With r2SCAN with HSE06 band edges, we obtain for antisite S on the O sublattice in calcium zinc oxysulfide (space group #186) an emission linewidth at 300 K for electron capture by the +1 charge state of 0.49 eV. With DFT (r2SCAN), we obtain for substitutional S on the N site complexed with a N-site vacancy in boron nitride (space group #216) (remark: S_N–v_N(0) can rearrange into a lower defect; S_N–v_N(-2) can rearrange into a lower defect; S_N–v_N(-2) has rearranged away from the named sites; S_N–v_N can rearrange into a lower defect) a (-2/0) transition level above the valence band of 4.40 eV. With DFT (r2SCAN), we obtain for a neutral Ba-site vacancy in intermetallic Ba3Sn5 (space group #63) (8e site (0.29, 0, 0), under Ba-rich conditions) an E_form of 2.87 eV. Calculations on a neutral O-site vacancy in yttrium oxyfluoride (rhombohedral, charge state 0) with DFT (r2SCAN) (remark: this method missed its lab check) yield an E_form vs. ½ O2(g) of 7.21 eV. Calculations on Zn2SnSiAs4 (space group #82) with r2SCAN with HSE06 band edges yield a p-type pinning level above the valence band edge of -0.22 eV and an n-type doping limit (E_CBM − E_F) of 0.16 eV. With r2SCAN with HSE06 band edges, we obtain for substitutional Be on the Al site in aluminum nitride (in the growth environment that most promotes this defect) (remark: further charges may be stable) a formation energy with the Fermi level at midgap of 0.95 eV. With DFT (r2SCAN), we obtain for the (10-11) surface of NaLi3BaB6O12 (space group #148) (top layer O, then Li, B, O, O and 2 O, from the bulk band edges) an electron affinity χ of 1.00 eV. Calculations on a small electron polaron in sodium cadmium uranium nitride (Na4CdU3N8) (space group #166) with DFT (r2SCAN) yield a trapping energy of 0.17 eV, a trap level below the conduction band edge of 0.54 eV, a structural distortion energy ΔE_dist of 0.37 eV and a migration barrier of 0.05 eV.